Calculated properties

Pt₂Si₃ [Pnma, orthorhombic] by r²SCAN → elastic constant (C44) 66.5 GPa, elastic constant (C55) 112 GPa, elastic constant (C66) 112 GPa
Cu₃Mg₂SbO₆ [R3̄c, rhombohedral] by r²SCAN → bulk over shear modulus 2.39, longitudinal sound speed 6.17 km/s, transverse sound speed 3.20 km/s, mean sound speed 3.58 km/s, Debye temperature 468 K, minimum lattice thermal conductivity 1.3 W/(m K)
FeNi4Pt4 [I4/mmm] by r²SCAN → nearest neighbours (Fe–Pt) 2.52 Å, nearest neighbours (Ni–Ni) 2.53 Å
HfNiCuSi2 [I-4m2] by r²SCAN → formation energy -0.61 eV per atom